Simulation summary

Formula, Space group, Case, experiment, Theory, Remark, Result
CuMn(CO3)2, "P-1, no. 2", transition: Curie, -, HSE06 fit to orders, -, mean-field estimate of the Curie point from Jij fitted to HSE06 spin-configuration energies 59 K; Curie-Weiss temperature from HSE06 energy mapping -31 K; width of the magnon spectrum from mapping HSE06 energies of magnetic orders onto a spin model 36 meV; spin-wave stiffness constant from a fit to HSE06 energies of magnetic configurations 28 meV Å²
Hf3B, Pnma, -, -, DFT-r2SCAN, the magnetic order is undecided, net magnetization 0.1 μ_B/atom
SrY2Te4, "Cmcm, no. 63", -, -, r2SCAN+rVV10, -, computed VBM–CBM gap 0.8 eV
VMo2Cr, "Fm-3m, no. 225", -, -, DFT-r2SCAN, -, cell volume per atom 14 A^3/atom
NiPd6Sb, "Fm-3m, no. 225", (331) face, -, DFT-r2SCAN, -, specific surface energy 1.5 J/m²
Nb4P3, "I-43d, no. 220", (110) face, -, DFT-r2SCAN, -, specific surface energy 1.9 J/m²
Lu2HSe, "P4/nmm, no. 129", -, -, DFT-r2SCAN, -, net magnetization 0.0 μ_B/atom
Mn5TeCl9, "P21212, no. 18", transition: Néel, -, r2SCAN linear response, -, mean-field Néel temperature T_N from linear-response theory 208 K; Curie-Weiss temperature from linear response -231 K
EuTa2S6, "P-1, no. 2", -, -, DFT-r2SCAN, -, maximum magnetic moment on an individual atom 6.66 μ_B; saturation magnetisation μ_0M_s 0.00 T; absolute spin polarisation at the Fermi level 0.00 %; ferromagnetic stabilization energy relative to the lowest competing magnetic order -4 meV per magnetic atom
Ni(NH2SO3)2·4H2O, "P-1, no. 2", -, -, r2SCAN+rVV10, -, cell volume per atom 9 A^3/atom
CuGaP, "Amm2, no. 38", treated as non-magnetic, -, r2SCAN+rVV10, -, cell volume per atom 17 A^3/atom
wurtzite-derived Mg2SbN3, -, -, -, DFT-r2SCAN, -, formation energy -0.5 eV per atom
Al(NO3)2F, "P41, no. 76", -, -, r2SCAN+rVV10, -, computed VBM–CBM gap 4.1 eV
Fe9Be9AlSi8, I4mm, -, -, DFT-r2SCAN, -, bulk modulus B0 211 GPa
SrCaLu2O5, "Cmc21, no. 36", -, -, DFT-r2SCAN, -, mass per unit volume 7.22 g cm⁻³; cohesive energy per atom 6.47 eV per atom
FeZrF7, "Immm, no. 71", -, -, r2SCAN+U+rVV10, -, cell volume per atom 13 A^3/atom
WSe3, "P3, no. 143", -, -, r2SCAN+rVV10, -, mass per unit volume 7.70 g cm⁻³; ΔE vs. competing phases 50 meV/atom; cohesive energy per atom 4.54 eV per atom
Cr6GaGe, "Pm-3, no. 200", "double counting: fixed, bands: pbesol, kelvin: 600", -, PBEsol+DMFT at 600 K with a fixed double counting, -, magnetic-ion share of the DMFT DOS at the gap edge where that share is smaller (0 if gapless or if a wide band sets the gap) 0.00 %
Mg2HgCdTe4, "I-4, no. 82", (101) face, -, r2SCAN+rVV10, -, specific surface energy 0.5 J/m²
FeF3, "P6/mmm, no. 191", -, -, r2SCAN+U, -, net magnetization after relaxing the spin orientations 0.00 T; net magnetic moment per magnetic atom with unconstrained spin directions 0.00 μ_B
NaAgF2, R-3m, -, -, DFT-HSE06, -, computed direct gap Eg^dir 3.74 eV; computed band gap with SOC 3.30 eV
GaGeCO6, "P-1, no. 2", -, -, r2SCAN+rVV10, the magnetic order is undecided, maximum magnetic moment on an individual atom 0.57 μ_B; saturation magnetisation μ_0M_s 0.05 T; ferromagnetic stabilization energy relative to the lowest competing magnetic order 0.0 meV per magnetic atom
Mn5Si3C, "P63/mcm, no. 193", "double counting: following, bands: r2scan, kelvin: 600", -, r2SCAN+DMFT at 600 K, -, magnetic-ion share of the DMFT DOS at the gap edge where that share is smaller (0 if gapless or if a wide band sets the gap) 0.00 %
La2SbSe, "R-3m, no. 166", -, -, DFT-r2SCAN, -, net magnetization 0.0 μ_B/atom
Ru3P4, P-6m2, -, -, r2SCAN+rVV10, -, cell volume per atom 15 A^3/atom
LiInSe2, R-3m, -, -, r2SCAN+rVV10, -, bulk modulus B0 48 GPa
AuTaO4, "P21/c, no. 14", -, -, DFT-r2SCAN, -, cell volume per atom 12 A^3/atom
Li3YMn2Zr2N6, "P3m1, no. 156", -, -, DFT-r2SCAN, -, mass per unit volume 5.04 g cm⁻³; ΔE vs. competing phases 103 meV/atom; cohesive energy per atom 5.14 eV per atom
C, "Fd-3m, no. 227", -, "smallest direct gap = 7.3 eV (diamond, 298 K)", DFT-r2SCAN, -, computed direct gap Eg^dir 5.89 eV
FeGa2Ge, P42nm, "(110) surface, no spin", -, DFT-r2SCAN, -, specific surface energy 1.2 J/m²
YPdRuO5, "Pnnm, no. 58", -, -, DFT-r2SCAN, -, computed VBM–CBM gap 0.2 eV
TiP2Se6, "Fdd2, no. 43", (010) face, -, DFT-r2SCAN, -, specific surface energy 0.2 J/m²